formula  space group  theory  result  experiment
YCoRhGe$_2$  No. 119  r²SCAN  shear modulus 58.4 GPa; Young's modulus 152 GPa; Poisson ratio 0.30; density 7.82 g/cm³; hydrostatic bulk modulus 127 GPa; universal anisotropy index 0.17  -
AgMn$_2$PaO$_6$  No. 146  r2SCAN+U shifted to the HSE06 gap  refractive index at 589 nm (across c) 3.21; refractive index at 589 nm (along c) 3.71  -
C$_{17}$H$_{13}$BrO$_2$Se  No. 2  r2SCAN+rVV10  distance to the next valence band 0.01 eV  -
Mg$_3$CrN$_4$  No. 31  r²SCAN  electron density of states mass 6.5 m_e; effective density of conduction states at 300 K 4.1e+20 per cm³; distance to the next conduction band 0.00 eV; hole mass 1.8 m_e; hole density of states mass 2.7 m_e; effective density of valence states at 300 K 1.1e+20 per cm³  -
C$_3$H$_5$NO  No. 14  r2SCAN+rVV10  electrons per atom (filled shells, N 2p) 4.1; band centre from the valence band top (filled shells, N 2p) -4.59 eV  -
ScGaMoO$_6$  No. 102  HSE  calculated least direct gap 2.88 eV; calculated band gap with spin-orbit coupling 2.88 eV  -
Ca$_2$(C$_2$O$_4$)Cl$_2$·2H$_2$O  No. 12  r2SCAN with spin–orbit coupling  valence spin splitting 0.00 meV; valence spin splitting coefficient α 0.00 eV Å; conduction spin splitting 0.00 meV; conduction spin splitting coefficient α 0.00 eV Å  -
K$_4$NiBr$_6$  No. 167  r2SCAN+U+rVV10  electrons per atom (filled shells, K 3p) 6.0; band centre from the valence band top (filled shells, K 3p) -11.99 eV; electrons per atom (filled shells, Ni 3d) 8.3; band centre from the valence band top (filled shells, Ni 3d) -3.28 eV; electrons per atom (filled shells, Br 4p) 5.7; band centre from the valence band top (filled shells, Br 4p) -1.19 eV  -
BST 50/50  No. 107  HSE  calculated band gap 3.3 eV  Ba0.5Sr0.5TiO3 (alloy, Pm-3m): optical gap = 3.05 eV (film, spin-coated at 5500 rpm on Si, annealed at 850 C, Tauc plot from reflectance)
Pr$_6$Ti$_2$O$_6$S$_7$  No. 11  r²SCAN  distance to the next valence band 0.08 eV  -
RhPSe  Pmn21  r²SCAN  mean Bader basin volume (Rh) 15.4 Å³; mean Bader basin volume (P) 15.8 Å³; mean Bader basin volume (Se) 19.7 Å³  -
C$_6$H$_{11}$BrO$_2$  No. 14  r2SCAN+rVV10  electron density of states mass 7.2 m_e; effective density of conduction states at 300 K 4.8e+20 per cm³; distance to the next conduction band 0.00 eV; hole mass 7.9 m_e; hole density of states mass 12 m_e; effective density of valence states at 300 K 1e+21 per cm³  -
Ni$_5$Pt$_7$  No. 25  r²SCAN  electrons per atom (filled shells, Ni 3d) 8.7; band centre from the Fermi level (filled shells, Ni 3d) -2.33 eV; electrons per atom (filled shells, Pt 5d) 9.0; band centre from the Fermi level (filled shells, Pt 5d) -3.58 eV  -
ScMgRh$_4$Ga$_2$  No. 123  r²SCAN  shear modulus 88.8 GPa; Young's modulus 228 GPa; Poisson ratio 0.29; density 8.99 g/cm³; hydrostatic bulk modulus 178 GPa; universal anisotropy index 0.01  -
Sr$_2$NiAu$_3$Sn$_4$  No. 115  r²SCAN  nearest neighbours (Au–Sn) 2.67 Å; nearest neighbours (Ni–Sn) 2.67 Å; nearest neighbours (Sr–Au) 3.54 Å  -
LaFeAl$_{11}$  No. 12  r²SCAN  calculated band gap 0.0 eV  -